DFT results

compound & case & method & work function [eV] \\
\hline
PdNb2S6 & sheet & r2SCAN meta-GGA & 5.74 \\
Nb2CS2 & sheet, +2% uniaxial strain along a shortest lattice vector & DFT (PBEsol) & 5.60 \\
copper iron chloride (CuFeCl$_4$) & sheet, +1% biaxial strain in its plane & DFT (PBEsol) & 6.13 \\
tungsten molybdenum rhenium sulfide (WMoReS$_6$) & sheet, +2.4% uniaxial strain in its plane, at right angles to a shortest lattice vector, other dimensions held & DFT (PBEsol) & 4.31 \\
MoSnS$_2$Se$_2$ & sheet & r2SCAN meta-GGA & 5.53 \\
hafnium molybdenum sulfide (HfMoS$_4$) & sheet & DFT (PBEsol) & 6.19 \\
WSn2S6 & sheet & revPBE & 6.03 \\
molybdenum rhenium sulfide (MoReS$_4$) & sheet, +3% biaxial strain in its plane & DFT (PBEsol) & 4.49 \\
LaI2 & sheet, +1.6% biaxial strain in its plane & PBE+D3 & 3.84 \\
titanium molybdenum sulfide (TiMoS$_4$) & sheet & r2SCAN meta-GGA & 6.27 \\
tungsten rhenium sulfide (WReS$_4$) & sheet & WC & 4.36 \\
HfSnSe$_2$Te$_2$ & sheet & r2SCAN meta-GGA & 5.62 \\